Ta2VC3 (space group P-3m1) / r²SCAN / resistivity times mean free path, ρλ (along c): 9.882 10⁻¹⁶ Ω m²
ScInTe2 (space group P63/mmc) / GGA-PBEsol / bulk modulus: 37 GPa
NaAgLiRhH6 (space group F-43m) / LDA / transverse speed of sound in a polycrystal: 2.693 km/s / elastic Debye temperature: 440.9 K
YAg2Si2 (space group Fmmm) / HSE / density of states within about 0.4 eV of the Fermi level: 0.178 states/eV per atom
LaYCo (space group Immm) / r²SCAN-L / volume: 26.1 Å³/atom
half-Heusler LiAlSn (space group F-43m) / MS2 (remark: doubtful: the gap is so narrow that the bands may be inverted) / mean electron mass: 0.28 m_e
Ba2SrRuS6 (space group R-3) / MACE-MPA-0 (machine-learned potential) (remark: not the ground state) / volume: 26.4 Å³/atom
ScNiZn4 (space group P-6m2) / r²SCAN / density of states within about 0.2 eV of the Fermi level: 0.480 states/eV per atom / Drude plasma energy (mean over directions): 4.244 eV / Drude plasma energy (in the basal plane): 3.763 eV / Drude plasma energy (along c): 5.072 eV / resistivity times mean free path, ρλ (mean over directions): 13.92 10⁻¹⁶ Ω m² / resistivity times mean free path, ρλ (in the basal plane): 16.22 10⁻¹⁶ Ω m²
LiZrSe2 (space group P-3m1), uniaxial [0001] strain of -1.5% / HSEsol / lowest optical phonon at the zone centre (negative if imaginary): 152.1 cm⁻¹
Ag2Zn (space group I4/mmm), -1.2% biaxial strain in the (100) plane / HSE12s / theoretical band gap: 0.00 eV
MgNbPt2 (space group P4/mmm) / PET-OMAD-S (machine-learned potential) / lowest optical phonon at the zone centre (negative if imaginary): 88.96 cm⁻¹
8H-SiC (space group P63mc) / r²SCAN / static permittivity: 9.9; vs observed: SiC (α, P63mc): static permittivity 9.7 (298 K)
Pb2Sn2HgS5 (space group Cm) / r²SCAN (remark: without LO-TO splitting) / top optical phonon: 330 cm-1
Hf2V3Mn (space group R-3m) / AM05 / density of states within about 0.2 eV of the Fermi level: 1.209 states/eV per atom
Sr2CaRuS6 (space group I4/m) / GGA-PBEsol / bulk modulus: 71 GPa
InGa3AlP5 (space group Imm2) / PET-OMat-S (machine-learned potential) / elastic Debye temperature: 399.2 K
Hf2RuZn (space group P4/mmm) / PET-OMat-S (machine-learned potential) / energy of formation: -0.47 eV/atom
MgLaPt2P2 (space group P-3m1) / r²SCAN / volume: 18.9 Å³/atom
TiCu3 (space group P6_3/mmc) / MACE-MPA-0 (machine-learned potential) / bulk modulus: 129 GPa
HfZrPtTe4S2 (space group Cm) / OFR2 (remark: doubtful: it includes the strain energy of another functional's geometry) / energy of mixing from HfZrPtS6 and HfZrPtTe6 in the Cm structure: 103.7 meV/atom
Ca3Pt4Zn (space group I4/mmm) / r²SCAN+D3(BJ)-ATM / density of states within about 0.2 eV of the Fermi level: 0.297 states/eV per atom
Sc4HfCd (space group P4/mmm) / r²SCAN+rVV10 / energy of formation: -0.06 eV/atom
Au2Ga2Se3Te (space group R3m) / r²SCAN+D3(BJ) / density: 6.989 g/cm³ / mean distance to the nearest neighbour: 2.481 Å / lattice constant a: 4.037 Å / lattice constant c: 45.33 Å / mean distance from the Au site to its 4 nearest neighbours: 2.539 Å
Ba5La (space group P4/mmm) / PET-MAD-S 1.6 (machine-learned potential) / highest zone-centre vibration of the computed cell: 79.62 cm⁻¹
Ca2Co3Au (space group R-3m), -1% biaxial strain in the (10-10) plane / HSE / density of states within about 0.2 eV of the Fermi level: 0.202 states/eV per atom / spin polarisation near the Fermi level: 16.98 % / largest spin moment on one atom: 1.886 μB / energy relative to the unstrained cell: 1.473 meV/atom / mean in-plane stress, positive in tension: -1.344 GPa
Ta4CoSi (space group I422) / PET-OMat-S (machine-learned potential) / bulk modulus: 208 GPa
BeZn3SSe3 (space group P3m1) / GGA-PBEsol / mean electron mass: 0.15 m_e
LaYSbTe (space group R3m) / optB86b-vdW / energy of formation: -1.42 eV/atom
CsCdGaCl6 (space group P312) / PBEsol+D3(BJ) / mean electron mass: 0.74 m_e
ScSbNi2O6 (space group R3), -0.5% (11-20) biaxial strain / GGA-PBEsol (remark: not the ground state) / net moment: 0.40 μB/atom
TaNbPt2Au8 (space group C2/m), at the lattice parameters of TaNbPt2Pd8 / r²SCAN (remark: without LO-TO splitting) / top optical phonon: 241 cm-1
Pb6S5Se (space group C2/m) / PET-MAD-S 1.6 (machine-learned potential) / bulk modulus: 55 GPa